Relaxed structures from a DFT study of C on In's site at the In core of the 30° Shockley partial in InP (F-43m)

They can include metastable forms and reference structures, such as a clean host or a free molecule. Learned potentials proposed many of the starting structures, and made any amorphous part.

The defect in the dipole's cell (CIn287P288, charge +1), relaxed in r2SCAN:
576
Lattice="22.3452 -20.4671 0.9988 21.172 20.4671 -0.9253 0 0 16.707" pbc="T T T"
P 13.005 9.799 -0.413
In 27.544 7.225 -0.264
P 27.515 9.778 -0.26
In 15.431 10.647 -0.281
In 29.918 10.623 -0.344
P 15.464 13.214 -0.257
P 17.893 6.396 -0.233
P 25.141 6.378 -0.203
In 20.313 7.234 -0.199
P 20.283 9.79 -0.211
In 22.698 10.633 -0.207
P 22.698 13.19 -0.165
In 25.106 14.037 -0.2
In 17.89 14.057 -0.177
P 17.954 16.616 -0.085
P 25.127 16.592 -0.114
In 20.382 17.475 -0.057
In 15.864 0.444 0.032
P 13.525 -0.481 0.14
In 28.037 -2.952 0.24
P 32.906 -3.722 0.349
In 13.553 -3.037 0.295
In 11.181 -6.574 0.487
In 32.934 -6.313 0.48
P 11.23 -4.057 0.497
P 8.744 -7.301 0.621
In 6.348 -3.013 0.74
In 35.251 -2.805 0.897
P 6.385 -0.447 0.875
In 4.051 0.469 0.997
P 42.923 -0.432 1.101
In 40.529 0.436 1.154
P 4.404 3.005 1.249
In 6.858 3.836 1.307
P 6.921 6.394 1.421
P 35.115 -0.15 1.549
P 9.973 -0.64 1.633
In 35.868 3.753 1.583
P 35.918 6.328 1.579
In 9.36 7.213 1.615
P 11.892 2.923 1.717
In 31.158 7.253 1.684
P 31.141 9.8 1.726
In 11.798 10.682 1.656
P 33.52 2.592 1.828
In 14.302 3.83 1.841
P 14.243 6.389 1.759
P 28.759 6.4 1.82
In 16.667 7.239 1.846
P 16.651 9.801 1.817
In 26.311 10.63 1.835
P 19.183 2.981 1.948
P 26.42 2.975 1.944
In 28.803 3.85 1.869
P 21.522 6.383 1.898
In 23.933 7.23 1.886
P 23.903 9.785 1.88
In 19.073 10.643 1.876
P 19.089 13.203 1.915
P 26.306 13.185 1.875
In 21.506 14.05 1.934
P 31.859 -0.127 2.046
In 21.595 3.828 1.96
P 21.56 16.609 2.028
In 23.973 17.471 2.001
P 24.21 -0.434 2.101
In 12.244 0.41 2.142
In 19.358 0.431 2.128
In 26.612 0.425 2.052
P 16.956 -0.425 2.182
P 19.531 -17.474 2.307
In 21.94 -16.606 2.254
P 22.012 -14.047 2.34
In 24.43 -13.189 2.344
In 21.998 -6.392 2.339
P 21.943 -3.834 2.261
In 17.108 -2.979 2.298
In 24.358 -2.986 2.266
C 33.544 0.734 2.281
In 17.158 -13.246 2.409
P 17.185 -10.681 2.432
P 24.466 -10.625 2.373
In 19.596 -9.809 2.379
In 26.889 -9.763 2.416
P 19.585 -7.249 2.359
P 26.909 -7.19 2.384
In 14.756 -6.408 2.45
P 14.714 -3.85 2.41
P 29.352 -3.706 2.358
In 31.794 -2.779 2.429
In 29.337 -6.303 2.456
In 9.964 -3.107 2.479
P 31.729 -10.675 2.557
In 12.378 -9.829 2.567
P 12.361 -7.279 2.611
P 34.165 -7.204 2.585
In 7.538 -6.446 2.717
In 36.588 -6.35 2.796
P 7.561 -3.893 2.779
In 7.818 0.428 2.805
P 36.634 -3.766 2.872
In 39.099 -2.989 3.003
P 2.952 -0.434 3.102
P 39.287 -0.433 3.207
In 0.561 0.442 3.161
In 36.917 0.443 3.351
P 8.133 2.929 3.379
P 37.137 2.989 3.624
In 10.592 3.727 3.744
P 10.584 6.314 3.725
In 34.772 7.255 3.666
In 32.357 3.902 3.761
P 32.363 6.432 3.755
In 13.001 7.22 3.829
P 13.005 9.797 3.765
In 29.934 10.638 3.827
P 17.885 6.384 3.947
In 27.55 7.246 3.911
P 27.524 9.798 3.916
In 15.425 10.663 3.889
P 15.442 13.237 3.904
In 30.208 0.46 4.044
P 15.526 2.974 3.967
P 29.99 3.009 3.96
In 17.953 3.825 4.022
In 25.211 3.832 4.026
P 25.148 6.387 3.973
In 20.305 7.231 3.982
P 20.284 9.79 3.966
In 22.699 10.639 3.973
P 22.713 13.199 4.013
In 17.875 14.058 4.002
In 25.124 14.054 3.979
P 22.814 2.976 4.056
P 17.929 16.618 4.104
P 25.186 16.616 4.063
In 20.356 17.471 4.122
P 20.599 -0.431 4.202
P 27.827 -0.424 4.151
In 15.666 0.428 4.234
In 22.996 0.425 4.178
P 23.126 -17.468 4.341
In 25.549 -16.607 4.344
In 20.73 -2.984 4.343
In 18.355 -16.602 4.408
P 25.628 -14.048 4.436
In 20.804 -13.193 4.433
P 23.227 -7.227 4.433
In 18.383 -6.394 4.449
P 18.327 -3.839 4.379
P 25.6 -3.822 4.37
In 28.019 -2.968 4.409
P 13.225 -0.436 4.369
P 18.393 -14.049 4.483
In 28.054 -13.2 4.5
P 20.82 -10.636 4.464
P 28.094 -10.634 4.515
In 16.002 -9.807 4.527
In 23.237 -9.785 4.456
P 15.98 -7.255 4.519
In 25.648 -6.381 4.457
P 33.027 -3.735 4.544
In 13.479 -2.988 4.476
P 13.602 -10.672 4.622
In 30.52 -9.784 4.623
P 30.541 -7.204 4.562
In 11.118 -6.366 4.673
In 32.961 -6.323 4.652
P 11.061 -3.773 4.69
P 8.739 -7.274 4.796
In 6.433 -3.004 4.91
In 33.618 0.661 4.905
In 35.474 -2.992 5.019
P 6.725 -0.442 5
In 4.278 0.428 5.139
P 42.837 -0.433 5.284
P 35.782 -0.474 5.428
In 40.441 0.438 5.355
P 4.439 2.983 5.415
In 6.88 3.817 5.465
P 6.93 6.382 5.583
In 35.952 3.926 5.689
P 33.581 3.051 5.794
P 35.976 6.462 5.751
In 9.362 7.21 5.782
In 11.794 10.675 5.835
P 11.84 2.888 5.926
P 14.229 6.366 5.941
In 31.158 7.248 5.874
P 31.142 9.798 5.899
In 14.274 3.799 6.031
In 28.784 3.858 6.038
P 28.756 6.405 5.994
In 16.654 7.231 6.02
P 16.642 9.796 5.987
In 26.31 10.625 6.016
P 31.54 -0.368 6.089
P 19.191 2.982 6.123
P 26.407 2.976 6.121
In 21.602 3.828 6.138
P 21.525 6.384 6.075
In 23.936 7.228 6.064
P 23.901 9.783 6.058
In 19.067 10.637 6.052
P 19.085 13.199 6.086
P 26.298 13.178 6.061
In 21.504 14.051 6.106
In 26.59 0.427 6.237
P 21.562 16.611 6.194
In 23.976 17.479 6.16
P 16.977 -0.433 6.28
P 24.193 -0.434 6.282
In 19.373 0.431 6.264
In 21.926 -16.61 6.438
P 21.943 -3.829 6.443
In 24.357 -2.984 6.443
P 19.514 -17.477 6.489
P 21.999 -14.052 6.516
In 24.416 -13.193 6.522
P 24.45 -10.634 6.548
P 19.592 -7.229 6.542
In 22.005 -6.384 6.518
P 14.715 -3.859 6.534
P 29.282 -3.798 6.522
In 17.108 -2.986 6.453
In 31.705 -2.902 6.548
In 17.212 -13.18 6.586
P 17.208 -10.629 6.616
In 19.618 -9.784 6.56
In 26.873 -9.788 6.596
P 26.877 -7.224 6.558
In 14.763 -6.415 6.605
In 29.301 -6.366 6.634
In 12.105 0.402 6.566
P 31.727 -10.679 6.729
In 12.379 -9.834 6.703
P 12.365 -7.285 6.699
P 34.164 -7.215 6.772
In 7.532 -6.462 6.906
In 9.928 -3.106 6.92
In 36.595 -6.397 7.011
P 7.528 -3.913 7.001
P 36.65 -3.836 7.131
In 39.083 -2.981 7.207
P 2.979 -0.424 7.19
In 7.672 0.441 7.237
In 0.579 0.439 7.276
P 39.24 -0.422 7.442
In 36.847 0.489 7.587
P 8.084 2.963 7.583
P 9.928 -0.631 7.745
P 37.082 3.028 7.771
In 10.556 3.744 7.941
In 32.37 3.858 7.919
P 10.571 6.325 7.904
P 32.37 6.416 7.941
In 34.764 7.288 7.853
P 13.003 9.794 7.944
In 12.993 7.219 8.008
In 29.923 10.618 8.003
P 15.557 2.98 8.142
P 29.999 2.999 8.105
P 17.891 6.402 8.124
In 27.55 7.227 8.098
P 20.28 9.794 8.146
P 27.518 9.779 8.095
In 15.43 10.639 8.075
P 15.46 13.203 8.103
In 30.216 0.46 8.152
P 22.812 2.971 8.238
In 17.97 3.846 8.196
In 25.214 3.822 8.214
P 25.146 6.377 8.153
In 20.313 7.236 8.161
In 22.696 10.635 8.152
P 22.693 13.193 8.194
In 25.102 14.038 8.159
In 17.884 14.052 8.18
P 25.121 16.594 8.245
P 27.821 -0.43 8.315
P 17.952 16.612 8.28
In 20.377 17.475 8.302
P 20.557 -0.425 8.385
In 15.867 0.445 8.389
In 22.966 0.418 8.361
P 23.131 -17.474 8.511
In 25.557 -16.615 8.505
P 25.589 -3.832 8.545
In 20.713 -2.978 8.518
P 13.527 -0.479 8.495
In 18.324 -16.61 8.588
P 25.628 -14.057 8.602
In 20.803 -13.199 8.615
P 20.822 -10.641 8.643
In 23.236 -9.792 8.636
P 23.222 -7.234 8.61
In 18.371 -6.383 8.628
In 25.64 -6.39 8.634
P 18.305 -3.827 8.557
In 13.555 -3.036 8.648
In 28.007 -2.976 8.578
P 18.393 -14.053 8.661
In 28.058 -13.222 8.668
P 28.091 -10.655 8.689
In 15.991 -9.79 8.709
P 15.962 -7.234 8.702
P 30.53 -7.227 8.74
P 32.978 -3.738 8.708
P 13.579 -10.627 8.805
In 30.516 -9.802 8.8
In 11.184 -6.573 8.84
In 32.947 -6.322 8.83
P 11.232 -4.056 8.849
P 8.748 -7.305 8.971
In 6.345 -3.017 9.099
In 35.411 -2.93 9.207
P 6.377 -0.45 9.233
In 4.037 0.464 9.355
P 42.919 -0.431 9.451
In 40.522 0.432 9.513
P 35.62 -0.4 9.638
P 4.397 2.999 9.607
In 6.852 3.831 9.663
P 6.916 6.388 9.776
In 35.92 3.897 9.888
P 35.973 6.443 9.921
P 9.972 -0.642 9.99
P 33.521 3.117 10.027
In 9.355 7.205 9.969
In 31.161 7.26 10.045
In 11.79 10.674 10.013
P 11.89 2.922 10.071
P 14.241 6.389 10.115
P 31.145 9.807 10.08
In 14.301 3.83 10.196
In 28.831 3.824 10.231
P 28.771 6.381 10.172
In 16.664 7.243 10.204
In 23.942 7.224 10.246
P 16.644 9.805 10.181
P 23.908 9.781 10.235
In 19.067 10.646 10.234
In 26.318 10.627 10.194
P 26.309 13.182 10.23
P 31.269 -0.455 10.292
P 19.189 2.981 10.304
P 26.435 2.969 10.299
In 21.603 3.824 10.321
P 21.529 6.381 10.254
P 19.078 13.207 10.279
In 21.497 14.055 10.292
In 26.596 0.417 10.403
P 21.547 16.614 10.393
In 23.963 17.473 10.361
P 16.967 -0.421 10.538
P 24.197 -0.438 10.452
In 12.243 0.409 10.498
In 19.374 0.432 10.488
In 21.925 -16.618 10.61
P 21.936 -3.832 10.612
In 24.349 -2.99 10.615
P 19.513 -17.479 10.659
P 22.001 -14.061 10.694
In 24.419 -13.21 10.698
P 24.444 -10.651 10.726
In 19.615 -9.788 10.732
P 19.589 -7.232 10.712
P 26.856 -7.248 10.735
In 22.001 -6.387 10.691
P 29.233 -3.84 10.699
In 17.113 -2.975 10.653
In 31.648 -2.953 10.727
In 33.508 0.653 10.652
In 17.205 -13.186 10.76
P 17.206 -10.634 10.785
In 26.864 -9.808 10.769
In 14.76 -6.402 10.805
In 29.276 -6.398 10.806
P 14.718 -3.845 10.764
In 9.965 -3.111 10.834
P 31.723 -10.685 10.912
In 12.382 -9.821 10.927
P 34.158 -7.216 10.947
P 12.365 -7.272 10.966
In 7.546 -6.46 11.075
P 7.564 -3.903 11.133
In 36.59 -6.394 11.182
In 7.815 0.426 11.16
P 36.644 -3.834 11.284
In 39.09 -3.005 11.38
P 2.931 -0.432 11.463
In 0.531 0.436 11.53
P 39.351 -0.457 11.602
In 36.97 0.383 11.721
P 8.131 2.928 11.734
P 37.089 2.962 11.939
In 34.781 7.27 12.028
In 10.59 3.727 12.099
P 10.581 6.314 12.081
P 13.001 9.799 12.125
In 32.378 3.975 12.152
P 32.357 6.498 12.15
In 12.998 7.221 12.185
In 29.949 10.613 12.199
P 15.527 2.973 12.321
P 30.038 2.966 12.305
P 17.886 6.382 12.3
P 25.165 6.376 12.33
In 20.307 7.229 12.334
In 27.571 7.232 12.269
P 20.285 9.788 12.318
P 27.534 9.786 12.272
In 22.7 10.638 12.324
In 15.421 10.663 12.262
P 15.434 13.234 12.302
In 25.124 14.053 12.331
In 30.121 0.391 12.426
P 22.831 2.972 12.415
In 17.954 3.823 12.376
In 25.234 3.818 12.389
P 22.713 13.198 12.364
In 17.866 14.06 12.372
P 25.187 16.615 12.414
P 27.742 -0.454 12.539
P 17.909 16.62 12.492
In 20.338 17.474 12.492
P 20.621 -0.427 12.566
In 15.669 0.427 12.587
In 23.026 0.422 12.555
P 23.109 -17.475 12.702
In 25.536 -16.616 12.701
P 18.332 -3.833 12.735
P 25.564 -3.846 12.725
In 20.736 -2.981 12.701
P 13.228 -0.437 12.722
In 18.309 -16.625 12.761
P 18.388 -14.064 12.834
P 25.619 -14.058 12.793
In 20.796 -13.206 12.789
P 20.813 -10.646 12.819
In 23.227 -9.798 12.811
P 23.209 -7.241 12.788
In 18.388 -6.388 12.806
In 25.627 -6.402 12.811
In 13.48 -2.989 12.831
In 27.979 -2.998 12.758
In 28.046 -13.212 12.856
P 28.086 -10.648 12.87
In 16.008 -9.795 12.885
P 15.984 -7.244 12.876
P 30.527 -7.226 12.914
P 32.977 -3.732 12.878
P 13.609 -10.657 12.983
In 30.514 -9.8 12.98
In 11.12 -6.371 13.031
In 32.942 -6.316 13.003
P 11.063 -3.778 13.045
P 8.746 -7.292 13.156
In 6.434 -3.007 13.261
In 35.434 -2.978 13.386
P 6.722 -0.443 13.352
In 33.588 0.629 13.441
In 4.274 0.427 13.491
P 42.811 -0.431 13.672
In 40.402 0.428 13.778
P 4.439 2.982 13.769
In 6.879 3.818 13.819
P 35.814 -0.482 13.855
P 6.93 6.382 13.94
In 35.943 3.897 14.041
P 35.98 6.44 14.104
In 9.361 7.213 14.139
P 33.57 3.066 14.205
In 11.791 10.689 14.191
P 11.84 2.888 14.278
P 14.229 6.365 14.294
In 31.18 7.213 14.3
P 16.646 9.79 14.347
P 31.15 9.772 14.287
In 14.273 3.799 14.383
In 28.83 3.835 14.377
P 21.528 6.381 14.425
P 28.769 6.387 14.358
In 16.655 7.226 14.375
In 23.939 7.224 14.41
P 23.904 9.78 14.407
In 19.07 10.635 14.405
In 26.312 10.621 14.365
P 19.091 13.195 14.442
P 26.301 13.175 14.41
P 31.474 -0.381 14.502
P 19.193 2.979 14.475
P 26.441 2.968 14.487
In 21.605 3.825 14.489
In 21.508 14.049 14.458
P 21.567 16.608 14.546
In 23.979 17.48 14.512
P 16.98 -0.435 14.634
In 19.377 0.429 14.618
P 24.229 -0.429 14.674
In 26.642 0.42 14.665
In 21.902 -16.617 14.796
P 21.947 -3.828 14.805
In 17.108 -2.988 14.81
In 24.362 -2.983 14.808
P 19.484 -17.483 14.851
P 21.988 -14.059 14.876
In 17.208 -13.187 14.934
In 24.406 -13.2 14.878
P 24.442 -10.641 14.904
In 19.616 -9.787 14.914
In 26.864 -9.796 14.949
P 19.592 -7.231 14.9
P 26.863 -7.235 14.912
In 22.006 -6.384 14.877
P 14.716 -3.862 14.891
P 29.245 -3.818 14.87
In 31.65 -2.903 14.881
In 12.105 0.402 14.917
P 17.208 -10.635 14.97
In 14.762 -6.418 14.964
In 29.284 -6.38 14.977
P 31.726 -10.676 15.089
In 12.381 -9.844 15.069
P 12.366 -7.293 15.059
P 34.152 -7.198 15.128
In 7.534 -6.465 15.258
In 9.929 -3.107 15.272
In 36.57 -6.346 15.393
P 7.53 -3.915 15.351
P 36.579 -3.768 15.549
P 2.984 -0.424 15.547
In 39.035 -2.959 15.582
In 0.586 0.439 15.636
In 7.675 0.443 15.585
P 39.135 -0.401 15.878
P 8.087 2.964 15.935
P 9.93 -0.631 16.095
In 36.676 0.491 16.058
P 37.057 3.015 16.15
In 34.759 7.243 16.213
In 10.559 3.747 16.294
P 10.574 6.328 16.258
In 32.434 3.694 16.383
P 32.398 6.295 16.366
In 12.995 7.223 16.36
P 15.556 2.978 16.493
P 30.007 3.008 16.488
In 17.968 3.843 16.545
In 30.394 0.495 16.632
P 22.813 2.971 16.59
In 25.215 3.825 16.558
P 20.555 -0.428 16.743
P 27.962 -0.402 16.749
In 22.963 0.418 16.724
P 23.133 -17.472 16.861
In 25.557 -16.611 16.857
P 18.304 -3.834 16.914
P 25.616 -3.815 16.909
In 20.712 -2.981 16.876
In 18.31 -16.62 16.958
P 18.379 -14.064 17.018
P 25.63 -14.052 16.956
In 20.792 -13.202 16.973
In 28.059 -13.215 17.023
P 20.82 -10.643 16.999
P 28.091 -10.646 17.044
In 23.236 -9.787 16.994
P 23.233 -7.227 16.968
In 18.367 -6.392 16.984
In 25.653 -6.375 16.994
In 15.984 -9.809 17.065
P 15.959 -7.25 17.058
P 30.523 -7.212 17.092
P 13.577 -10.665 17.165
In 30.514 -9.791 17.158
